Computed values

Calculations on cubic Ba1 O6 Sr1 Ti1 Zr1 [F-43m, #216] with MACE-MPA-0 (machine-learned potential) (remark: doubtful: the cell and its end members may not have kept one structure) yield an enthalpy of mixing ΔH<sub>mix</sub> from the Fm-3m end members Ba<sub>2</sub>ZrTiO<sub>6</sub> and Sr<sub>2</sub>ZrTiO<sub>6</sub> of 3.945 meV atom⁻¹.